Simulation summary

## PdZn3 (I4/mmm), (100) surface, 9.4 Å film
r2SCAN results
E_vac − E_F: 4.39 eV

## HfZrAg (P4/mmm, no. 123)
MS-B86bl results
remark: doubtful: it includes the strain energy of another functional's geometry
enthalpy of formation: -0.16 eV atom⁻¹